First-principles data

MnPdPt (Pmm2) / DFT (r2SCAN) / atomic volume 14.8 A^3/atom
ScMoN2 (R-3m), no spin / DFT (r2SCAN) / atomic volume 10.4 A^3/atom
rhombohedral Cu₃VS₃ (R3) / a learned potential, on a structure that the potential relaxed and DFT didn't / MLIP-relaxed volume (no DFT relaxation) 15.64 A^3/atom / formation energy from a machine-learning potential on its own relaxed structure without DFT relaxation -0.492 eV atom⁻¹ / ΔE_MLIP vs. competing phases (MLIP-relaxed, not DFT-relaxed) 105 meV per atom
monoclinic CaNiScO₄ (P2₁/c) / r2SCAN+U / maximum atomic magnetic moment μ_max 1.04 μB / volume magnetization μ0M 0.00 T / min(E_non-FM) − EFM -3 meV per magnetic atom
Ni3BIO8 (R-3m) / r2SCAN+U / atomic volume 12.2 A^3/atom
(011̄2)-oriented rhombohedral ScVO₃ surface (R3̄) / DFT (r2SCAN) / E_vac − E_VBM 3.30 eV
Al2VO4 (Pmmn) / r2SCAN+U / magnetic moment per atom 0.00 μB per atom
orthorhombic CoPb (Immm) / DFT (r2SCAN) (remark: the magnetic order is undecided) / magnetic moment per atom 0.90 μB per atom